Simulation summary

r2SCAN on r2SCAN+rVV10 geometries gives a surface O atom (bonded to H and 2 Al; accepting an H bond from O; level with the surface's top heavy atom; one of 21 alike) of hydroxylated (0001) surface of α-Al2O3 with a bridging OH density of 15.3 nm⁻² a ground-state partial charge on O from Bader analysis of -1.46 e, a Bader charge on O in the core-hole state, including the charge of the hole of -0.89 e and a spread of the O 1s initial-state shifts across like atoms (highest minus lowest) of 0.37 eV.

r2SCAN on r2SCAN+rVV10 geometries gives an O atom (in O2; bonded to O, and to C of the surface) of reacted O2 (turned into CH3O2 (with CH3 from the slab, on Si)) on low-cristobalite SiO2(101) with surface Si–CH3 species at an areal density of 4.9 nm⁻² (coverage = 0.61/nm2) (remark: other products may be lower) a ground-state partial charge on O from Bader analysis of -0.60 e.